First-principles data

Within r2SCAN+D3(BJ), Hg4Sr3ZnO8 (mercury strontium zinc oxide) in R-3m is found to have an E_mix (ref. HgZnO2 and HgSrO2, both R-3m) of 61.25 meV/atom.